Si dangling bond (backed by two O and one Si) with Al in place of the Si near the interface of SiO2 on Si(001) (model 2), d_int = 0.9 Å (in a-SiO2, from interface #1) | r2SCAN (remark: one site in one model; a metastable level in HSE06; the defect moves or rebonds away from this site; the carrier is trapped on other atoms nearby; the same calculation in HSE06 missed its lab check) | thermodynamic charge-state transition energy (0/-1) from the top of the silicon valence band: 0.64 eV
Si vacancy defect near the (001) Si/HfSiO4 interface, 3.1 Å into the silicon beneath its HfSiO4-covered top (001) surface (interface 1), position bonded to 4 Si | HSE06 (remark: one site in one model; one charge is only metastable; includes a wider rearrangement of the stack; the defect moves or rebonds away from this site; this method missed its lab check) | thermodynamic charge-state transition energy (0/-1) from the top of the silicon valence band: 1.36 eV | EC − Et (0/-1, Si): -0.23 eV | thermodynamic charge-state transition energy (0/-1) measured from the valence band top of amorphous HfSiO4: 4.14 eV | conduction band minimum of amorphous HfSiO4 minus the (0/-1) charge transition level: 1.75 eV
Si vacancy near the interface of ZrO2/SiO2 on (001)-oriented Si, 7.2 Å into the silicon beneath its SiO2-covered top (001) surface (interface 1), position bonded to 4 Si | HISS (remark: one site in one model; one charge is only metastable; a nearby site is lower; a lower state of another sort isn't counted; the same calculation in HSE06 missed its lab check) | thermodynamic charge-state transition energy (+2/+1) from the top of the silicon valence band: -0.01 eV
interstitial H near the interface of Hf0.5Zr0.5O2/SiO2 on Si(001), 0.7 Å into the amorphous SiO2 from interface 2, the first interface of SiO2 with Hf0.5Zr0.5O2, bonded to 1 O at charge +1, bonded to 1 Hf + 1 Zr at charge -1 | TASK (remark: one site in one model; one charge is only metastable; the H stays a proton, with its electrons on the stack's own atoms; its depth differs with its charge; the same calculation in HSE06 missed its lab check) | thermodynamic charge-state transition energy (0/-1) from the top of the silicon valence band: -1.28 eV
Si-Si + O complex at a regular bond near the Si4O5N2/Si(001) interface, d_int = 0.1 Å (in a-Si4O5N2, from interface #2) | HSE06 (remark: one site in one model; one charge is only metastable; the defect moves or rebonds away from this site; this method missed its lab check) | thermodynamic charge-state transition energy (+2/0) from the top of the silicon valence band: -0.45 eV | thermodynamic charge-state transition energy (+1/0) from the top of the silicon valence band: -1.00 eV
near-interface Si vacancy bearing 3 H atoms in the Si3N4/Si(001) stack, depth in Si = 3.8 Å, relative to interface 1 | HISS (remark: one site in one model; the same calculation in HSE06 missed its lab check) | thermodynamic charge-state transition energy (+1/0) from the top of the silicon valence band: 0.52 eV | thermodynamic charge-state transition energy (0/-1) from the top of the silicon valence band: 1.18 eV
interstitial H near the Si2N2O/Si(001) interface, 8.4 Å deep in the Si from interface 1, bonds to 2 Si at charge +1 vs. 1 Si at charge -1 | r2SCAN (remark: one site in one model; a metastable level in HSE06; the same calculation in HSE06 missed its lab check) | thermodynamic charge-state transition energy (+1/0) from the top of the silicon valence band: 0.66 eV | thermodynamic charge-state transition energy (0/-1) from the top of the silicon valence band: 0.54 eV
N on Si's site with added H near the interface of HfO2 on Si(001), 1.8 Å into the Si from interface 1, the upper (001) face of Si against HfO2 | TASK (remark: one site in one model; one charge is only metastable; includes a wider rearrangement of the stack; its depth differs with its charge; the same calculation in HSE06 missed its lab check) | thermodynamic charge-state transition energy (0/-2) from the top of the silicon valence band: 1.06 eV